DFT results

1. HgMgSe₄Zn₂ (space group P3m1, no. 156): BEEF-vdW elastic constant C13 28.67 GPa, elastic constant C33 88.62 GPa, elastic constant C44 14.87 GPa, Poisson's ratio (Hill average) 0.327, longitudinal speed of sound in a polycrystal 3.647 km/s, transverse speed of sound in a polycrystal 1.850 km/s
2. TeCl3 (space group Cm), at 6 GPa: r2SCAN+D3(BJ) volume 23.7 Å³/atom